When a surface Zn atom (bonded to 3 O, and to C of the adsorbate; level with the adsorbate-free surface's top heavy atom) beside the adsorbed product of the step AlMe3 → AlMe2* + Me* on bare wurtzite ZnO(10-10) (coverage 0.75 per nm²) is calculated with PBEsol ΔSCF on r2SCAN+rVV10 geometries (remark: its lab check passed, but had no case like this; the product may have lower forms), the core-level Zn 2p3/2 binding-energy shift (relative to the substrate's own line) is 0.83 eV.